Computed values

HSE06 predicts that the B–Cd complex (B_Ga–Cd_Ga) in wurtzite gallium nitride (charge 0, spin 1/2, about C1 symmetry, nucleus: Ga with 4 N at 1.93 to 2.00 Å, 4.39 Å from the atom with the most spin) (remark: the isotropic part lacks core polarization) has a principal ⁶⁹Ga hyperfine value (smallest in size) of -0.99 MHz, a principal ⁶⁹Ga hyperfine value (middle in size) of -1.07 MHz and a principal ⁶⁹Ga hyperfine value (largest in size) of 19.9 MHz.
HSE06 predicts that Mg on Ga's site next to Zn on Ga's site in beta-Ga2O3 in C2/m (charge 0, spin 1, on the Ga site with 4 O at a mean 1.84 Å and the Ga site with 6 O at a mean 2.00 Å, about C1 symmetry, nucleus: Ga with 4 O at 1.81 to 1.89 Å, 1.89 Å from the atom with the most spin) (remark: the ground state is unsure; the isotropic part lacks core polarization) has a principal ⁶⁹Ga hyperfine value (smallest in size) of -36.6 MHz, a principal ⁶⁹Ga hyperfine value (middle in size) of -37.6 MHz and a principal ⁶⁹Ga hyperfine value (largest in size) of -38.8 MHz.
HSE06 gives Cd on Ga's site next to O on P's site in zinc-blende GaP in F-43m (charge -1, spin 1/2, about C3v symmetry, nucleus: Ga with 4 P at 2.36 to 2.38 Å, 4.0 Å from the atom with the most spin, mean of 6 alike) (remark: this charge is never the stable one; probably depends on the cell's size; the isotropic part lacks core polarization) a principal ⁶⁹Ga hyperfine value (smallest in size) of 109 MHz, a principal ⁶⁹Ga hyperfine value (middle in size) of 111 MHz and a principal ⁶⁹Ga hyperfine value (largest in size) of 119 MHz.